1. CuAgAl$_2$C$_2$O$_2$Cl$_8$ (P1): LDA energy of mixing from CuAlCOCl4 and AgAlCOCl4 in the P-1 structure 3.060 meV/atom